With PBEsol, we obtain for a neutral Cu-on-Cr antisite in CuCrS2 (space group R3m) (28-atom cell, from the pure elements) a formation energy of 1.3 eV.

With PBEsol, we obtain for ordered W₀.₆Mo₀.₄Si₂ (space group C2/m) a shortest distance between two atoms of 2.583 Å.

With PBEsol, we obtain for SnPb₂HgSeTe₃ (space group Pm) a calculated band gap of 0.0 eV.

With PBEsol, we obtain for a 2D slab of Al₆Te₂SSe₃ (remark: doubtful) an electron affinity of 3.8 eV.

With AM05, we obtain for CdZnSn2O6 (space group R3) a mean electron effective mass of 0.17 m_e.

With PBE, we obtain for TiIn₃O₆ (space group R3) a formation energy of -1.8 eV/atom.

Calculations on substitutional Ge on the Al site (GeAl) in α-NaAlO₂ (1 in 16) with PET-MAD-S 1.6 (machine-learned potential) yield a substitution energy of 5.2 eV.

With optB88-vdW, we obtain for Pb substituting for Zr (next to 2 C and 4 N) in Zr4CN3 (space group Pm-3m) (12.5% Pb) a density of states within about 0.4 eV of the Fermi level of 0.311 states/eV per atom.

Calculations on Al₆N₅P (space group P3m1) with PBEsol yield a density of states within about 0.4 eV of the Fermi level of 0.081 states/eV per atom.

Calculations on the Rb₄PdPtC₄ (010) surface (space group C2/m) (5.3 Å film) with PBEsol yield a mean distance to the nearest neighbour of 2.059 Å, a distance between the film's outermost nuclei of 3.404 Å and a shortest distance between two atoms of 1.271 Å.

Calculations on the vacancy-ordered double perovskite Cs₂SnCl₆ (110) surface (space group Fm-3m) (3.7 Å film) with HSE06@PBE yield an electron affinity of 3.5 eV.

With PBEsol, we obtain for ZrS2 (space group P21/c) a shortest distance between two atoms of 2.475 Å.

Calculations on In₆P₃Sb₂As (space group Cm) with PBEsol yield a bulk modulus of 54 GPa.

With LDA, we obtain for the AgRu (11-20) surface (space group P-6m2) (8.1 Å film) a density of states within about 0.2 eV of the Fermi level of 1.026 states/eV per atom.

With PBE0, we obtain for a neutral Se interstitial (Seᵢ) in 2H-WSe₂ (space group P6₃/mmc) (under +2.4% of biaxial strain in the (0001) plane, 24-atom cell) (remark: doubtful: the k-mesh, or the interpolation on it, may be too coarse) a calculated widest gap near the Fermi level of 0.849 eV, a calculated gap between filled and empty levels of 0.849 eV, a net spin moment of the cell of 0.000 μB and a largest spin moment on one atom of 0.000 μB. In experiments on undoped WSe2 (2H, P63/mmc), the band gap is 1.2 eV (bulk, indirect).

With PBEsol, we obtain for substitutional Si on the Al site (SiAl) (site 1 of 4) in CuAl₇ (space group C2/m) (1 in 21) a substitution energy of 0.2 eV.